First-principles data

r2SCAN+D4 run on trigonal ThHf₂S₆ (space group No. 162) finished: shear elastic modulus = 18 GPa, Young's modulus = 46 GPa